PET-OMat-S (machine-learned potential) predicts that trigonal InGaAlAs₃ in P3m1 has a shear modulus (Hill average) of 32.11 GPa, a Young's modulus (Hill average) of 81.06 GPa, an elastic constant C11 of 104.2 GPa, an elastic constant C12 of 35.10 GPa, an elastic constant C13 of 29.51 GPa and an elastic constant C33 of 114.7 GPa. PET-OMat-S (machine-learned potential) predicts that B2 FeCo in Pm-3m has a shear modulus (Hill average) of 78.63 GPa, a Young's modulus (Hill average) of 205.7 GPa, an elastic constant C11 of 232.4 GPa, an elastic constant C12 of 151.6 GPa, an elastic constant C44 of 122.5 GPa and a Poisson's ratio (Hill average) of 0.308. PBEsol predicts that orthorhombic InGaAsSb in Pmm2 has a shear modulus (Hill average) of 27.62 GPa and a Young's modulus (Hill average) of 70.57 GPa. AM05 predicts that cubic AlB₃P₄ in P-43m has a shear modulus (Hill average) of 102.0 GPa, a Young's modulus (Hill average) of 244.5 GPa, an elastic constant C11 of 243.1 GPa, an elastic constant C12 of 81.05 GPa and an elastic constant C44 of 119.1 GPa.